Q: What does HSE06 give for interstitial Au in stibnite Sb2S3 in Pnma?
A: The distance from the Au atom to its nearest neighbour, S (charge +3) is 2.32 Å, the distance from the Au atom to its nearest neighbour, S (charge +1) is 2.28 Å and the distance from the Au atom to its nearest neighbour, S (charge -1) is 2.55 Å.